First-principles data

PBEsol (partly with r2SCAN force constants) + T-matrix and Boltzmann transport run on 3C-carborundum (F-43m), point defect Cl_C, N_defect = 1e20 cm^-3, charge state +3, free-carrier scattering omitted (remark: the same calculation in r2SCAN missed its lab check on dopants that give free carriers; the defect's scattering is probably a little low; may not be converged in the phonon mesh; from a small supercell, whose images affect the defect strongly) finished: lattice thermal conductivity at 300 K (free paths limited by boundaries to 20 nm) = 28.1 W/(m K), lattice thermal conductivity at 300 K (free paths limited by boundaries to 100 nm) = 59.5 W/(m K), lattice thermal conductivity at 300 K (free paths limited by boundaries to 1000 nm) = 110 W/(m K)